Computed values

Q: What does PBE give for ScAlN2 (space group P4/mmm) (at 3 GPa) (remark: doubtful)?
A: The static dielectric constant is 77.

Q: What does LDA give for α-Ge<sub>3</sub>N<sub>4</sub> (+1% biaxial strain in the (0001) plane, other dimensions held)?
A: The static dielectric constant is 10.
Experiment gives Ge3N4 (amorphous) a static permittivity of 8 (CVD film).

Q: What does LDA give for the aluminum arsenide AlAs?
A: The static dielectric constant is 11.
Experimentally, AlAs (F-43m) has a static permittivity of 10.1 (zincblende, 298 K).

Task: estimate the PBEsol result for Al<sub>2</sub>PAs (space group Cm, #8).
Answer: static dielectric constant 11

Task: estimate the PBEsol result for the cadmium zinc indium oxide CdZnIn<sub>4</sub>O<sub>8</sub> (space group F-43m, #216) (remark: doubtful).
Answer: static dielectric constant 11

Task: estimate the PBEsol result for alpha-LiAlO<sub>2</sub> (space group R-3m, #166).
Answer: static dielectric constant 11

Task: estimate the PBEsol result for t-ZrO<sub>2</sub> (+2% uniaxial strain along [110], other dimensions held).
Answer: static dielectric constant 76
Experimentally, unstrained ZrO2 (tetragonal, P42/nmc) has a static permittivity of 26 (ceramic, 298 K, at 100 kHz).

Q: What does PBE give for NaCl-type LiH (+1% uniaxial strain along [111])?
A: The static dielectric constant is 15.
When unstrained LiH (Fm-3m) is measured, the static permittivity is 12.9 (298 K, 7Li isotope).

Task: estimate the PBE result for the scandium gallium aluminum nitride ScGaAl<sub>2</sub>N<sub>4</sub> (space group Pm, #6) (+0.8% biaxial strain in the (001) plane).
Answer: static dielectric constant 11

Task: estimate the PBE+D3(BJ)-ATM result for zinc-blende GaN (+2.4% biaxial strain in the (001) plane, other dimensions held) (remark: doubtful).
Answer: static dielectric constant 12
Experimentally, unstrained GaN (zincblende, F-43m) has a static permittivity of 9.4 (300 K).

Q: What does PBE give for β-cristobalite SiO<sub>2</sub> (space group I-42d, #122) (+1.5% biaxial strain in the (001) plane)?
A: The static dielectric constant is 4.
As measured, unstrained SiO2 (amorphous) has a static permittivity of 3.9 (298 K).

Task: estimate the PBE+D3(BJ) result for the gallium phosphide GaP.
Answer: static dielectric constant 12
When it is measured, the static permittivity is 11.1 (zincblende, 300 K).

Q: What does PBE+D3(BJ) give for WSSe (space group Pm, #6) (-1.2% biaxial strain in the (001) plane) (remark: doubtful)?
A: The static dielectric constant is 13.

Q: What does PBEsol give for zinc-blende ZnSe (space group F-43m) (+1% biaxial strain in the (001) plane, other dimensions held) (remark: doubtful)?
A: The static dielectric constant is 11.
In the lab, unstrained ZnSe (F-43m) shows a static permittivity of 9.25 (296 K, below 20 Hz, capacitance).

Task: estimate the PBEsol result for BeCdSeTe (space group P3m1, #156) (remark: doubtful).
Answer: static dielectric constant 10

Q: What does PBEsol give for wurtzite AlSb (space group P63mc) (-3% biaxial strain in the (0001) plane)?
A: The static dielectric constant is 13.
When unstrained AlSb (F-43m) is measured, the static permittivity is 11 (300 K).